DFT results

r2SCAN+rVV10 gives amorphous Si–N–H (57 at.% Si, 13 at.% N and 30 at.% H, 2.088 g/cm3) (remark: a learned potential made the glass) a harmonic lattice specific heat C$_{V}$ at 500 K of 1.06 J/g·K and a harmonic lattice specific heat C$_{V}$ at 600 K of 1.11 J/g·K.